Pb₅SSe₃Te (space group Cm); mBEEF; theoretical minimum direct band gap: 0.830 eV
Mg₂C₃ (space group C2/m), (100) surface plane, d_slab = 14.0 Å; DFT (r2SCAN); theoretical minimum direct band gap: 1.499 eV
CsAuTe (space group Pmma), (001) surface plane, d_slab = 21.8 Å; PBEsol+D3(BJ); theoretical minimum direct band gap: 1.219 eV
IrPTe (space group P2₁3), (001) surface plane, d_slab = 6.0 Å; hybrid DFT (HSE06); theoretical minimum direct band gap: 0.969 eV